DFT results

| formula | symmetry | functional | result |
|---|---|---|---|
| Mg8In2Sb | C2/m | r2SCAN meta-GGA | plasma frequency 5.97 eV; rms Fermi velocity 8.76 ×10⁵ m/s; resistivity times mean free path 12.8 ×10⁻¹⁶ Ω m²; lowest plasma frequency 5.60 eV; highest plasma frequency 6.15 eV; resistivity times mean free path along best axis 12.2 ×10⁻¹⁶ Ω m² |
| Sr3LaMg8 | No. 160 | r2SCAN meta-GGA | plasma frequency 3.02 eV; rms Fermi velocity 3.75 ×10⁵ m/s; resistivity times mean free path 21.7 ×10⁻¹⁶ Ω m²; lowest plasma frequency 2.89 eV; highest plasma frequency 3.09 eV; resistivity times mean free path along best axis 20.5 ×10⁻¹⁶ Ω m² |
| Zr5Mn4Ni | No. 123 | r2SCAN meta-GGA | plasma frequency 3.22 eV; rms Fermi velocity 3.19 ×10⁵ m/s; resistivity times mean free path 16.6 ×10⁻¹⁶ Ω m²; lowest plasma frequency 1.72 eV; highest plasma frequency 3.76 eV; resistivity times mean free path along best axis 12.3 ×10⁻¹⁶ Ω m² |
| Y3AuGa3 | No. 12 | r2SCAN meta-GGA | plasma frequency 2.36 eV; rms Fermi velocity 3.59 ×10⁵ m/s; resistivity times mean free path 34.6 ×10⁻¹⁶ Ω m²; lowest plasma frequency 1.69 eV; highest plasma frequency 3.10 eV; resistivity times mean free path along best axis 21.7 ×10⁻¹⁶ Ω m² |
| ordered LaMg0.5Zn1.5Pt2 | No. 115 | r2SCAN meta-GGA | plasma frequency 4.34 eV; rms Fermi velocity 5.84 ×10⁵ m/s; resistivity times mean free path 15.7 ×10⁻¹⁶ Ω m²; lowest plasma frequency 4.26 eV; highest plasma frequency 4.38 eV; resistivity times mean free path along best axis 15.2 ×10⁻¹⁶ Ω m² |
| ScCu2Ge2 | No. 129 | r2SCAN meta-GGA | plasma frequency 4.19 eV; rms Fermi velocity 5.91 ×10⁵ m/s; resistivity times mean free path 17.9 ×10⁻¹⁶ Ω m²; lowest plasma frequency 2.34 eV; highest plasma frequency 4.86 eV; resistivity times mean free path along best axis 13.7 ×10⁻¹⁶ Ω m² |
| Ti2NbZn | P4/mmm | r2SCAN meta-GGA | plasma frequency 3.23 eV; rms Fermi velocity 3.04 ×10⁵ m/s; resistivity times mean free path 15.6 ×10⁻¹⁶ Ω m²; lowest plasma frequency 1.75 eV; highest plasma frequency 3.76 eV; resistivity times mean free path along best axis 11.6 ×10⁻¹⁶ Ω m² |
| Y4CuTeSe2 | P2/m | r2SCAN+rVV10 | plasma frequency 2.89 eV; rms Fermi velocity 3.86 ×10⁵ m/s; resistivity times mean free path 24.4 ×10⁻¹⁶ Ω m²; lowest plasma frequency 2.46 eV; highest plasma frequency 3.16 eV; resistivity times mean free path along best axis 20.5 ×10⁻¹⁶ Ω m² |
| Sr3GaAlSn2 | No. 44 | r2SCAN meta-GGA | plasma frequency 2.35 eV; rms Fermi velocity 4.85 ×10⁵ m/s; resistivity times mean free path 45.6 ×10⁻¹⁶ Ω m²; lowest plasma frequency 1.04 eV; highest plasma frequency 2.88 eV; resistivity times mean free path along best axis 28.6 ×10⁻¹⁶ Ω m² |
| HfNiIrGa | No. 216 | r2SCAN meta-GGA | plasma frequency 1.17 eV; rms Fermi velocity 2.41 ×10⁵ m/s; resistivity times mean free path 100 ×10⁻¹⁶ Ω m² |
| Nb2V3Si | P63/mmc | r2SCAN meta-GGA | plasma frequency 3.58 eV; rms Fermi velocity 3.01 ×10⁵ m/s; resistivity times mean free path 12.5 ×10⁻¹⁶ Ω m²; lowest plasma frequency 3.22 eV; highest plasma frequency 4.20 eV; resistivity times mean free path along best axis 9.68 ×10⁻¹⁶ Ω m² |
| Rh3SbTe | Pmc21 | r2SCAN meta-GGA | plasma frequency 2.82 eV; rms Fermi velocity 3.45 ×10⁵ m/s; resistivity times mean free path 22.7 ×10⁻¹⁶ Ω m²; lowest plasma frequency 1.87 eV; highest plasma frequency 3.25 eV; resistivity times mean free path along best axis 17.3 ×10⁻¹⁶ Ω m² |
| SrLa3Pd8 | No. 156 | r2SCAN meta-GGA | plasma frequency 2.41 eV; rms Fermi velocity 2.62 ×10⁵ m/s; resistivity times mean free path 24.8 ×10⁻¹⁶ Ω m²; lowest plasma frequency 2.37 eV; highest plasma frequency 2.47 eV; resistivity times mean free path along best axis 21.3 ×10⁻¹⁶ Ω m² |
| Ti2Mn3Ru | No. 194 | r2SCAN meta-GGA | plasma frequency 1.74 eV; rms Fermi velocity 1.79 ×10⁵ m/s; resistivity times mean free path 31.6 ×10⁻¹⁶ Ω m²; lowest plasma frequency 1.59 eV; highest plasma frequency 2.01 eV; resistivity times mean free path along best axis 25.0 ×10⁻¹⁶ Ω m² |
| La5YAu6 | No. 71 | r2SCAN meta-GGA | plasma frequency 4.16 eV; rms Fermi velocity 5.00 ×10⁵ m/s; resistivity times mean free path 15.5 ×10⁻¹⁶ Ω m²; lowest plasma frequency 4.00 eV; highest plasma frequency 4.35 eV; resistivity times mean free path along best axis 13.9 ×10⁻¹⁶ Ω m² |
| Ti5NbPd4 | No. 123 | r2SCAN meta-GGA | plasma frequency 2.59 eV; rms Fermi velocity 2.17 ×10⁵ m/s; resistivity times mean free path 17.4 ×10⁻¹⁶ Ω m²; lowest plasma frequency 2.12 eV; highest plasma frequency 2.80 eV; resistivity times mean free path along best axis 14.8 ×10⁻¹⁶ Ω m² |
| CaY2ScBi4 | P2/m | r2SCAN+rVV10 | plasma frequency 2.95 eV; rms Fermi velocity 5.59 ×10⁵ m/s; resistivity times mean free path 34.5 ×10⁻¹⁶ Ω m²; lowest plasma frequency 2.73 eV; highest plasma frequency 3.10 eV; resistivity times mean free path along best axis 31.4 ×10⁻¹⁶ Ω m² |
| Y8Si3Te4S | No. 166 | r2SCAN+rVV10 | plasma frequency 3.24 eV; rms Fermi velocity 6.16 ×10⁵ m/s; resistivity times mean free path 29.6 ×10⁻¹⁶ Ω m²; lowest plasma frequency 2.79 eV; highest plasma frequency 3.44 eV; resistivity times mean free path along best axis 26.9 ×10⁻¹⁶ Ω m² |
| SrAg | No. 63 | r2SCAN meta-GGA | plasma frequency 4.40 eV; rms Fermi velocity 6.06 ×10⁵ m/s; resistivity times mean free path 16.8 ×10⁻¹⁶ Ω m²; lowest plasma frequency 3.82 eV; highest plasma frequency 5.17 eV; resistivity times mean free path along best axis 12.8 ×10⁻¹⁶ Ω m² |
| Gd10Si8O3 | No. 191 | r2SCAN meta-GGA | plasma frequency 2.13 eV; rms Fermi velocity 3.64 ×10⁵ m/s; resistivity times mean free path 42.5 ×10⁻¹⁶ Ω m²; lowest plasma frequency 1.70 eV; highest plasma frequency 2.80 eV; resistivity times mean free path along best axis 26.7 ×10⁻¹⁶ Ω m² |
| SrMgAu4Sn2 | No. 166 | r2SCAN meta-GGA | plasma frequency 4.55 eV; rms Fermi velocity 7.54 ×10⁵ m/s; resistivity times mean free path 19.2 ×10⁻¹⁶ Ω m²; lowest plasma frequency 2.68 eV; highest plasma frequency 5.25 eV; resistivity times mean free path along best axis 15.0 ×10⁻¹⁶ Ω m² |
| Ni2CuZn5 | No. 139 | r2SCAN meta-GGA | plasma frequency 7.03 eV; rms Fermi velocity 7.86 ×10⁵ m/s; resistivity times mean free path 8.10 ×10⁻¹⁶ Ω m²; lowest plasma frequency 6.89 eV; highest plasma frequency 7.31 eV; resistivity times mean free path along best axis 8.03 ×10⁻¹⁶ Ω m² |
| Y2Fe5C4 | Fmmm | r2SCAN meta-GGA | plasma frequency 2.60 eV; rms Fermi velocity 2.44 ×10⁵ m/s; resistivity times mean free path 18.8 ×10⁻¹⁶ Ω m²; lowest plasma frequency 2.29 eV; highest plasma frequency 2.83 eV; resistivity times mean free path along best axis 16.1 ×10⁻¹⁶ Ω m² |
| La3YSn12 | P4/mmm | r2SCAN meta-GGA | plasma frequency 6.42 eV; rms Fermi velocity 8.50 ×10⁵ m/s; resistivity times mean free path 11.2 ×10⁻¹⁶ Ω m² |
| ScNi6In6 | Immm | r2SCAN meta-GGA | plasma frequency 3.36 eV; rms Fermi velocity 3.64 ×10⁵ m/s; resistivity times mean free path 17.5 ×10⁻¹⁶ Ω m²; lowest plasma frequency 2.57 eV; highest plasma frequency 4.50 eV; resistivity times mean free path along best axis 11.0 ×10⁻¹⁶ Ω m² |
| Au3Ge2Sb2 | P-1 | r2SCAN meta-GGA | plasma frequency 7.33 eV; rms Fermi velocity 10.6 ×10⁵ m/s; resistivity times mean free path 10.4 ×10⁻¹⁶ Ω m²; lowest plasma frequency 5.90 eV; highest plasma frequency 8.01 eV; resistivity times mean free path along best axis 8.68 ×10⁻¹⁶ Ω m² |
| Sr2NiSbN | No. 123 | r2SCAN meta-GGA | plasma frequency 4.29 eV; rms Fermi velocity 7.04 ×10⁵ m/s; resistivity times mean free path 20.1 ×10⁻¹⁶ Ω m²; lowest plasma frequency 0.99 eV; highest plasma frequency 7.29 eV; resistivity times mean free path along best axis 7.04 ×10⁻¹⁶ Ω m² |
| CaLaBi | No. 139 | r2SCAN+rVV10 | plasma frequency 3.49 eV; rms Fermi velocity 4.96 ×10⁵ m/s; resistivity times mean free path 21.2 ×10⁻¹⁶ Ω m²; lowest plasma frequency 0.85 eV; highest plasma frequency 4.23 eV; resistivity times mean free path along best axis 14.5 ×10⁻¹⁶ Ω m² |
| TiP2 | No. 129 | r2SCAN meta-GGA | plasma frequency 3.64 eV; rms Fermi velocity 4.13 ×10⁵ m/s; resistivity times mean free path 17.5 ×10⁻¹⁶ Ω m²; lowest plasma frequency 1.82 eV; highest plasma frequency 4.26 eV; resistivity times mean free path along best axis 13.1 ×10⁻¹⁶ Ω m² |
| SrPdBi | P63/mmc | r2SCAN+rVV10 | plasma frequency 4.25 eV; rms Fermi velocity 4.48 ×10⁵ m/s; resistivity times mean free path 16.0 ×10⁻¹⁶ Ω m²; lowest plasma frequency 1.99 eV; highest plasma frequency 5.01 eV; resistivity times mean free path along best axis 12.8 ×10⁻¹⁶ Ω m² |
| BaAuInSn2 | No. 107 | r2SCAN meta-GGA | plasma frequency 5.16 eV; rms Fermi velocity 9.28 ×10⁵ m/s; resistivity times mean free path 18.1 ×10⁻¹⁶ Ω m²; lowest plasma frequency 3.64 eV; highest plasma frequency 5.77 eV; resistivity times mean free path along best axis 14.8 ×10⁻¹⁶ Ω m² |
| Ti3NbC | No. 12 | r2SCAN meta-GGA | plasma frequency 2.58 eV; rms Fermi velocity 2.18 ×10⁵ m/s; resistivity times mean free path 17.3 ×10⁻¹⁶ Ω m²; lowest plasma frequency 2.37 eV; highest plasma frequency 2.68 eV; resistivity times mean free path along best axis 15.8 ×10⁻¹⁶ Ω m² |